Simulation summary

Q: What does DD-r2SCAN give for Y on Al's site next to interstitial H in wurtzite AlN in P63mc (in its lowest form at each charge) (remark: not checked against measurements)?
A: The relaxation volume (charge state +1, electron reservoir at the VBM) is 14.1 Å^3, the relaxation volume ΔV_rel of the +1 charge state, Fermi energy at the conduction band edge is 21.1 Å^3, the rate of change of the formation energy with equibiaxial tensile strain in (001), charge +1, Fermi level at the top of the valence band is -236 meV/%, the rate of change of the formation energy with uniaxial-stress tensile strain along [100], q = +1, Fermi energy at the valence band edge, lowest value over orientations is -87 meV/% and the strain coefficient of the formation energy (tension positive) for uniaxial loading along [100] with free lateral relaxation, most positive over orientations, charge +1, Fermi level at EV is -79 meV/%.

Q: What does DFT-r2SCAN give for Ba on Zr's site in monoclinic ZrO2 in P21/c (in its lowest form at each charge) (remark: not checked against measurements)?
A: The relaxation volume (charge state -2, electron reservoir at the VBM) is 18.8 Å^3, the relaxation volume ΔV_rel of the -2 charge state, Fermi energy at the conduction band edge is 18.5 Å^3, the rate of change of the formation energy with equibiaxial tensile strain in (001), charge -2, Fermi level at the top of the valence band is -412 meV/% and the formation energy strain slope, uniaxial tension ∥ [100], q = -2, EF − E_VBM = 0 is -166 meV/%.

Task: estimate the DFT-r2SCAN result for a Ti substitutional (Ti_Au) in Au in Fm-3m, No. 225 (remark: it's magnetic in only some functionals).
Answer: relaxation volume in a 216-site supercell -1.4 Å^3, shortest defect–Au distance 2.87 Å, Q_Bader(Ti), defect atom 1.59 e and on-site magnetic moment of the Ti point defect, component along the net moment of the supercell 0.83 μ_B

Q: What does DFT-HSE06 give for Cu substituting for Hf (Cu_Hf) in ordered Hf₀.₅Zr₀.₅O₂ in Pc, No. 7 (an ordered alloy, in its lowest form at each charge) (remark: not checked against measurements)?
A: The relaxation volume (charge state -2, electron reservoir at the VBM) is 1.5 Å^3 and the relaxation volume ΔV_rel of the -2 charge state, Fermi energy at the conduction band edge is -2.0 Å^3.

Task: estimate the DFT-r2SCAN result for B on Si's site next to a vacancy of N in β-Si3N4 in P63/m (in its lowest form at each charge) (remark: not checked against measurements).
Answer: relaxation volume in charge state 0 -8.2 Å^3, strain derivative of the formation energy in charge state 0 under tensile biaxial strain in the (001) plane 139 meV/%, minimum ∂E_form/∂ε over orientations, uniaxial tension along [100] with lateral relaxation, charge state 0 -39 meV/% and rate of change of the formation energy with uniaxial-stress tensile strain along [100], q = 0, highest value over orientations 148 meV/%

Task: estimate the DFT-r2SCAN result for Ru substituting for Ti (Ru_Ti) in rock-salt TiC (remark: not checked against measurements).
Answer: V_rel -1.5 Å^3, slope of the defect formation energy versus biaxial strain in the (001) plane (tensile positive) 36 meV/% and dE_f/dε (uniaxial stress ∥ [100], tensile ε > 0) 15 meV/%

Task: estimate the DFT-HSE06 result for a vacancy–N defect pair (V_O–N_O) in rutile GeO₂ in P4₂/mnm, No. 136 (in its lowest form at each charge) (remark: not checked against measurements).
Answer: relaxation volume (charge state -1, electron reservoir at the VBM) 4.6 Å^3, relaxation volume ΔV_rel of the -1 charge state, Fermi energy at the conduction band edge -3.9 Å^3, rate of change of the formation energy with equibiaxial tensile strain in (001), charge -1, Fermi level at the top of the valence band -175 meV/%, rate of change of the formation energy with uniaxial-stress tensile strain along [100], q = -1, Fermi energy at the valence band edge, lowest value over orientations -54 meV/% and strain coefficient of the formation energy (tension positive) for uniaxial loading along [100] with free lateral relaxation, most positive over orientations, charge -1, Fermi level at EV -42 meV/%

Q: What does RPBE give for Ga on Ni's site next to a vacancy of Ni in MnP-type NiSi in Pnma (in the lowest form on its migration path) (remark: a rival form or path lies close; not checked against measurements)?
A: The V_rel is 2.4 Å^3.

Q: What does DD-r2SCAN give for Cd substituting for Si (Cd_Si) in low quartz (SiO₂) (in its lowest form at each charge) (remark: not checked against measurements)?
A: The relaxation volume (charge state -2, electron reservoir at the VBM) is 23.2 Å^3, the relaxation volume ΔV_rel of the -2 charge state, Fermi energy at the conduction band edge is -18.2 Å^3, the rate of change of the formation energy with equibiaxial tensile strain in (001), charge -2, Fermi level at the top of the valence band is -114 meV/%, the rate of change of the formation energy with uniaxial-stress tensile strain along [100], q = -2, Fermi energy at the valence band edge, lowest value over orientations is -76 meV/% and the strain coefficient of the formation energy (tension positive) for uniaxial loading along [100] with free lateral relaxation, most positive over orientations, charge -2, Fermi level at EV is 5 meV/%.

Task: estimate the DD-r2SCAN result for N on C's site next to a vacancy of C in C in Fd-3m (in its lowest form at each charge).
Answer: relaxation volume in charge state 0 0.2 Å^3, biaxial strain coefficient of the defect formation energy ((001) plane, tensile positive), lowest value over all orientations, charge state 0 -53 meV/%, maximum dE_f/dε over defect orientations for biaxial tensile strain in the (001) plane, charge state 0 7 meV/%, minimum ∂E_form/∂ε over orientations, uniaxial tension along [110] with lateral relaxation, charge state 0 -46 meV/% and rate of change of the formation energy with uniaxial-stress tensile strain along [110], q = 0, highest value over orientations 51 meV/%

Task: estimate the HSEsol result for B on Si's site in 4H-SiC in P63mc (in its lowest form at each charge) (remark: not checked against measurements).
Answer: relaxation volume (charge state -1, electron reservoir at the VBM) -6.2 Å^3, relaxation volume ΔV_rel of the -1 charge state, Fermi energy at the conduction band edge -6.5 Å^3, rate of change of the formation energy with equibiaxial tensile strain in (001), charge -1, Fermi level at the top of the valence band 202 meV/% and formation energy strain slope, uniaxial tension ∥ [100], q = -1, EF − E_VBM = 0 79 meV/%

Task: estimate the DFT-HSE06 result for Bi substituting for Zn (Bi_Zn) in ZnO (in its lowest form at each charge) (remark: not checked against measurements).
Answer: relaxation volume (charge state +3, electron reservoir at the VBM) 23.2 Å^3, relaxation volume ΔV_rel of the +3 charge state, Fermi energy at the conduction band edge 31.0 Å^3, rate of change of the formation energy with equibiaxial tensile strain in (001), charge +3, Fermi level at the top of the valence band -315 meV/% and formation energy strain slope, uniaxial tension ∥ [100], q = +3, EF − E_VBM = 0 -89 meV/%

Task: estimate the DFT-r2SCAN result for Fe on Si's site in MoSi2 in I4/mmm.
Answer: relaxation volume in a 225-site supercell 2.2 Å^3, shortest defect–Si distance 2.55 Å, Q_Bader(Fe), defect atom 0.35 e and on-site magnetic moment of the Fe point defect, component along the net moment of the supercell 3.19 μ_B

Task: estimate the DFT-HSE06 result for interstitial Re (Reᵢ) in Si (in its lowest form at each charge).
Answer: relaxation volume in charge state 0 0.1 Å^3, strain derivative of the formation energy in charge state 0 under tensile biaxial strain in the (001) plane -1 meV/% and strain derivative of the defect formation energy under uniaxial tension along [110], charge state 0 0 meV/%

Q: What does DFT-HSE06 give for a fluorine–calcium divacancy (V_F–V_Ca) in fluorite CaF₂ (in its lowest form at each charge) (remark: not checked against measurements)?
A: The relaxation volume (charge state -1, electron reservoir at the VBM) is 10.6 Å^3, the relaxation volume ΔV_rel of the -1 charge state, Fermi energy at the conduction band edge is -1.5 Å^3, the rate of change of the formation energy with equibiaxial tensile strain in (001), charge -1, Fermi level at the top of the valence band is -82 meV/%, the rate of change of the formation energy with uniaxial-stress tensile strain along [110], q = -1, Fermi energy at the valence band edge, lowest value over orientations is -30 meV/% and the strain coefficient of the formation energy (tension positive) for uniaxial loading along [110] with free lateral relaxation, most positive over orientations, charge -1, Fermi level at EV is -13 meV/%.

Task: estimate the DFT-HSE06 result for interstitial F (Fᵢ) in sapphire (Al₂O₃) (in the lowest form on its migration path) (remark: a rival form or path lies close; not checked against measurements).
Answer: relaxation volume (charge state +1, electron reservoir at the VBM) 12.2 Å^3 and relaxation volume ΔV_rel of the +1 charge state, Fermi energy at the conduction band edge 20.4 Å^3

Task: estimate the DD-r2SCAN result for a vacancy–O defect pair (V_B–O_N) in c-BN (in its lowest form at each charge) (remark: not checked against measurements).
Answer: relaxation volume in charge state 0 0.6 Å^3, strain derivative of the formation energy in charge state 0 under tensile biaxial strain in the (001) plane -22 meV/%, minimum ∂E_form/∂ε over orientations, uniaxial tension along [110] with lateral relaxation, charge state 0 -41 meV/% and rate of change of the formation energy with uniaxial-stress tensile strain along [110], q = 0, highest value over orientations 19 meV/%

Task: estimate the DFT-r2SCAN result for interstitial H (Hᵢ) in InGaZnO₄ in P2/m, No. 10 (with its cations ordered, in the lowest form on its migration path) (remark: a rival form or path lies close; not checked against measurements).
Answer: relaxation volume (charge state +1, electron reservoir at the VBM) 6.1 Å^3 and relaxation volume ΔV_rel of the +1 charge state, Fermi energy at the conduction band edge 9.3 Å^3

Q: What does DFT-HSE06 give for a H–vacancy defect pair (Hᵢ–V_Ga) in GaN (in its lowest form at each charge) (remark: the spin is unsure; not checked against measurements)?
A: The relaxation volume in charge state 0 is 3.2 Å^3, the strain derivative of the formation energy in charge state 0 under tensile biaxial strain in the (001) plane is -64 meV/%, the minimum ∂E_form/∂ε over orientations, uniaxial tension along [100] with lateral relaxation, charge state 0 is -25 meV/% and the rate of change of the formation energy with uniaxial-stress tensile strain along [100], q = 0, highest value over orientations is -15 meV/%.

Q: What does DFT-r2SCAN give for interstitial Al in Al3Li in Pm-3m (in an open site, not as a dumbbell, lowest such form found)?
A: The relaxation volume in a 108-site supercell is 48.2 Å^3.

Q: What does DFT-r2SCAN give for Al vacancy in Al3Zr in I4/mmm (the 4e Al site, D023 structure)?
A: The relaxation volume in a 200-site supercell is -1.8 Å^3 and the shortest vacancy–Zr distance is 2.85 Å.

Q: What does DFT-HSE06 give for interstitial La (Laᵢ) in sinoite (Si₂N₂O) (in the lowest form on its migration path) (remark: not checked against measurements)?
A: The relaxation volume (charge state +3, electron reservoir at the VBM) is 6.5 Å^3 and the relaxation volume ΔV_rel of the +3 charge state, Fermi energy at the conduction band edge is 34.3 Å^3.

Q: What does DFT-HSE06 give for interstitial Cr (Crᵢ) in zinc-blende Si₀.₅Ge₀.₅ (an ordered alloy, in its lowest form at each charge) (remark: not checked against measurements)?
A: The relaxation volume (charge state +1, electron reservoir at the VBM) is 11.5 Å^3, the relaxation volume ΔV_rel of the +1 charge state, Fermi energy at the conduction band edge is 8.6 Å^3, the rate of change of the formation energy with equibiaxial tensile strain in (001), charge +1, Fermi level at the top of the valence band is -79 meV/% and the formation energy strain slope, uniaxial tension ∥ [110], q = +1, EF − E_VBM = 0 is -38 meV/%.

Task: estimate the DFT-r2SCAN result for interstitial C (Cᵢ) in Ru₂Si in Pnma, No. 62.
Answer: relaxation volume in a 192-site supercell 8.3 Å^3, shortest defect–Si distance 1.87 Å and Q_Bader(C), defect atom -1.35 e